Calculated properties

GGA-PBE gives Ge5Sn in I-4m2 (+1.5% uniaxial strain along [001]) a density of states N(E) averaged over approximately EF ± 0.2 eV of 0.065 states/eV per atom, a total energy per atom referenced to zero strain of 1.296 meV atom⁻¹ and a uniaxial stress (+ tensile, − compressive) of 1.062 GPa.

LAK gives WC-type molybdenum mononitride a density of states N(E) averaged over approximately EF ± 0.2 eV of 0.517 states/eV per atom and an average Fermi velocity of 6.621 10⁵ m/s.

revPBE gives L10 PdZn a density of states N(E) averaged over approximately EF ± 0.2 eV of 0.212 states/eV per atom and an average Fermi velocity of 10.50 10⁵ m/s.

r²SCAN gives trigonal HfTaCN in P3m1, #156 a density of states N(E) averaged over approximately EF ± 0.2 eV of 0.182 states/eV per atom and an average Fermi velocity of 4.909 10⁵ m/s.

SCAN gives ZrSi2-type titanium digermanide a density of states N(E) averaged over approximately EF ± 0.2 eV of 0.305 states/eV per atom.

GGA-PBEsol predicts that TaVCN in R3m (on the lattice of TaNbCN) has a density of states N(E) averaged over approximately EF ± 0.2 eV of 0.504 states/eV per atom and an average Fermi velocity of 4.078 10⁵ m/s.

WC gives orthorhombic niobium monophosphide (NbP) in Pnma, #62 ((100) plane strained biaxially by +1.2%) a density of states N(E) averaged over approximately EF ± 0.2 eV of 0.389 states/eV per atom.

rSCAN gives gray antimony (Sb) ((0001) plane strained biaxially by +2%) (remark: doubtful) a density of states N(E) averaged over approximately EF ± 0.2 eV of 0.049 states/eV per atom.

PBE+D3(BJ) gives NbSnSe2Te2 in P2/m a density of states N(E) averaged over approximately EF ± 0.2 eV of 0.433 states/eV per atom.

GGA-PBE predicts that tetragonal MnFePd3Ni3 in P-4m2, #115 has a density of states N(E) averaged over approximately EF ± 0.2 eV of 0.659 states/eV per atom, a spin polarization around the Fermi energy of -39.72 % and a max. atomic spin moment ms of 3.705 μB.

PBE+D3(BJ) gives Ca2Hg3Sn in R-3m (remark: doubtful: the k-mesh, or the interpolation on it, may be too coarse) a density of states N(E) averaged over approximately EF ± 0.2 eV of 0.478 states/eV per atom.

r²SCAN gives LaYTi2S6 in Fm-3m a density of states N(E) averaged over approximately EF ± 0.2 eV of 0.407 states/eV per atom.

PBE+D3(BJ) predicts that rhombohedral Bi2InSbTe6 in R3m, #160 ((0001) plane strained biaxially by -2.4%) (remark: doubtful) has a density of states N(E) averaged over approximately EF ± 0.2 eV of 0.091 states/eV per atom.

Experimentally, unstrained TaC (B1, Fm-3m) has a shear modulus of 220 GPa (300 K). Experimentally, unstrained TaC (face-centered cubic, Fm-3m) has a Young's modulus of 537 GPa. GGA-PBEsol gives cubic tantalum(IV) carbide (TaC) in Fm-3m, #225 (in the unit cell of VC) a density of states N(E) averaged over approximately EF ± 0.2 eV of 0.251 states/eV per atom, an average Fermi velocity of 11.05 10⁵ m/s, an isotropic shear modulus μ (Hill approximation) of 387.5 GPa, a Hill Young's modulus EH of 1000 GPa, a c11 of 1789 GPa and a c12 of 297.7 GPa.

LDA predicts that hexagonal ThCu2 in P6/mmm, #191 has a density of states N(E) averaged over approximately EF ± 0.2 eV of 0.697 states/eV per atom and an average Fermi velocity of 4.188 10⁵ m/s.

RPBE gives SbNiO3 in P4mm a density of states N(E) averaged over approximately EF ± 0.2 eV of 0.394 states/eV per atom.

GGA-PBEsol gives monoclinic PtPd2NiSi4 in Pm, #6 (-1% [100] uniaxial strain) a density of states N(E) averaged over approximately EF ± 0.2 eV of 0.280 states/eV per atom, a total energy per atom referenced to zero strain of 0.976 meV atom⁻¹ and a uniaxial stress (+ tensile, − compressive) of -2.211 GPa.

GGA-PBE gives tetragonal RuCu3 in P4/mmm, #123 ([110]–[001] shear strain: +1.5%) a density of states N(E) averaged over approximately EF ± 0.2 eV of 0.799 states/eV per atom and an average Fermi velocity of 4.229 10⁵ m/s.

WC gives rhombohedral Mo2RhNiAl4 in R-3m, #166 (under an applied pressure of 8 GPa) a density of states N(E) averaged over approximately EF ± 0.2 eV of 1.064 states/eV per atom.

PBEsol+SOC predicts that tetragonal Zr2PtAg in P4/mmm, #123 (in the unit cell of Zr2PtCu) has a density of states N(E) averaged over approximately EF ± 0.2 eV of 0.940 states/eV per atom and an average Fermi velocity of 4.022 10⁵ m/s.

GGA-PBE predicts that hexagonal MgBi in P-6m2, #187 ((0001) plane strained biaxially by +1%) has a density of states N(E) averaged over approximately EF ± 0.2 eV of 0.526 states/eV per atom and an average Fermi velocity of 9.982 10⁵ m/s.

RPBE gives rhombohedral NbGe2Sb in R3m, #160 (in the unit cell of VGe2Sb) a density of states N(E) averaged over approximately EF ± 0.2 eV of 0.590 states/eV per atom and an average Fermi velocity of 3.421 10⁵ m/s.

r²SCAN predicts that Pt2GeSi in Pmma has a density of states N(E) averaged over approximately EF ± 0.2 eV of 0.169 states/eV per atom.

LDA predicts that orthorhombic MoAg in Cmmm, #65 (+2% [001] uniaxial strain, lateral dimensions fixed) has a density of states N(E) averaged over approximately EF ± 0.2 eV of 0.738 states/eV per atom, a total energy per atom referenced to zero strain of 5.601 meV atom⁻¹ and a uniaxial stress (+ tensile, − compressive) of 5.591 GPa.